Calculated properties

* cubic AlN(110) surface (space group F-43m), t_film = 9.3 Å: GGA-PBEsol CBM depth below vacuum 3.11 eV; vs experiment: AlN (wurtzite, P63mc): electron affinity = 1.9 eV (298 K)
* HfSeS (space group P-3m1), Se-site As (site 1 of 2), 1/16 substitution: r2SCAN+D3(BJ) (remark: doubtful) total spin moment ms of the cell 0.499 μ_B, highest spin magnetic moment among all atomic sites 0.115 μ_B
* In2GaAl2As5 (space group Cm): GGA-PBEsol compression modulus 64 GPa
* CdI2-type MgBr2 (space group P-3m1), Br-site Se, 1-in-18 doping, with -0.5% equibiaxial strain parallel to (0001): DFT-LDA total spin moment ms of the cell 0.999 μ_B, highest spin magnetic moment among all atomic sites 0.424 μ_B
* high-temperature clinoenstatite (MgSiO3) (space group C2/c), (001) surface plane, t_film = 7.4 Å: HSE06@PBE CBM depth below vacuum 2.30 eV
* Sn2S3Se (space group P3m1), S-site P (site 3 of 3), 1/12 substitution: DFT-LDA (remark: doubtful: it includes the strain energy of another functional's geometry) energy of substitution 1.98 eV
* AuAgTe4 (gold silver telluride) (space group P2/c), Ag-site Pb, 1/4 substitution: r2SCAN+rVV10 (remark: doubtful) energy of substitution 0.12 eV
* ScGaAlN3 (space group P3m1), (11-20) surface, 9.7 Å film: r²SCAN CBM depth below vacuum 2.37 eV
* YIn2N3 (yttrium indium nitride) (space group P-3m1), (10-10) surface plane, t_film = 5.9 Å: PET-MAD-S 1.6 (machine-learned potential) E_surf 2.52 J/m^2
* Li2TaNbO6 (lithium tantalum niobium oxide) (space group R3), neutral Nb monovacancy, 40-atom host supercell: DFT-LDA average outward breathing displacement of the defect's nearest neighbours 0.259 angstrom, maximum change in position of a host atom 0.603 angstrom
* SnPtS4 (space group Imma), (110) surface, 7.6 Å film: GGA-PBEsol E_surf 0.60 J/m^2
* NbSe2 (niobium selenide) (space group P63/mmc), isolated sheet, 4 ML: DFT-LDA cleavage energy Ecl 0.37 J/m^2
* BaSrHfZrO6 (space group F-43m): r²SCAN (remark: doubtful: the cell and its end members may not have kept one structure) mixing enthalpy with respect to Fm-3m BaSrHf2O6 and Fm-3m BaSrZr2O6 -0.219 meV/atom
* chalcopyrite AgInSe2 (space group I-42d), (110) surface, 10.7 Å film: GGA-PBE CBM depth below vacuum 4.61 eV
* HfZrSnSe6 (space group P3m1), As substituting for Se (site 1 of 6), 1 in 24: PBE+D3(BJ) cell parameter a 3.754 angstrom, unit cell dimension c 18.19 angstrom, avg. dopant–NN distance (3 neighbors) 2.721 angstrom, ΔV_atom/V_atom -0.424 %
* L11 CoPt (space group R-3m), (11-20) surface, 5.3 Å film: GGA-PBEsol ⟨dNN⟩ 2.470 angstrom, slab thickness between the outermost nuclei 3.946 angstrom, shortest nearest-neighbor distance 2.420 angstrom
* Ge3Sn2SiN8 (space group Pm): PET-OMat-S (machine-learned potential) compression modulus 152 GPa
* GaP (gallium phosphide) (space group R-3m), (0001) surface plane, t_film = 19.3 Å: WC theoretical VBM–CBM gap 0.00 eV; vs experiment: bulk GaP (phase not stated): band gap = 2.34 eV (77 K)
* Ag2HgSiTe4(100) surface (space group I-42m), t_film = 12.6 Å: HSEsol theoretical VBM–CBM gap 1.43 eV
* FeNiB2 (iron nickel boride) (space group Amm2): GGA-PBEsol cell parameter a 2.990 angstrom, cell parameter along the b axis 2.855 angstrom, unit cell dimension c 7.272 angstrom, ρ 7.283 g/cm^3, ⟨dNN⟩ 1.951 angstrom, shortest nearest-neighbor distance 1.823 angstrom
* W3MoTe7Se (space group Pm): optB86b-vdW N(E) within ~0.4 eV of EF 0.305 states/eV per atom
* MoSn3S8 (molybdenum tin sulfide) (space group R-3m): TPSS N(E) within ~0.4 eV of EF 0.468 states/eV per atom
* Hf2CN(100) surface (space group C2/m), t_film = 14.6 Å: GGA-PBE E_surf 3.22 J/m^2
* YSc2N3 (yttrium scandium nitride) (space group Cmcm), (001) surface plane, t_film = 7.0 Å: r²SCAN ⟨dNN⟩ 2.210 angstrom, slab thickness between the outermost nuclei 4.790 angstrom, shortest nearest-neighbor distance 2.134 angstrom
* Ru-Ir compound RuIr (space group Pmmn), (001) surface plane, t_film = 9.5 Å: GGA-PBE workfunction 4.83 eV
* Y2AgAuTi4O12 (space group Pm): GGA-PBEsol ΔHf -2.73 eV atom⁻¹
* CdI2-type MgI2 (space group P-3m1), sheet, 1 layer: r²SCAN VBM depth below vacuum 6.73 eV
* In2Ga2AlP5 (indium gallium aluminum phosphide) (space group Cm): GGA-PBEsol ΔHf -0.35 eV atom⁻¹
* HfZrO4 (space group Pmmn), (100) surface, 8.9 Å film: GGA-PBEsol E_surf 1.56 J/m^2
* TaSi4C5 (space group R3m), C-site As (site 3 of 5), 1/20 substitution: GGA-PBEsol (remark: doubtful: the average over energy may be far from the value at the Fermi level itself, and can even change the other way) N(E) within ~0.4 eV of EF 0.212 states/eV per atom
* HfSnO4 (hafnium tin oxide) (space group Cmmm): SevenNet-l3i5 (machine-learned potential) average volume per atom 12.7 Å3/atom
* Ga3AlP3As (space group P3m1), neutral Al monovacancy, 32-atom host supercell: r²SCAN (remark: doubtful: the moment doesn't fit the electron count, so bands are partly filled on this k-mesh) total spin moment ms of the cell 1.556 μ_B, highest spin magnetic moment among all atomic sites 0.199 μ_B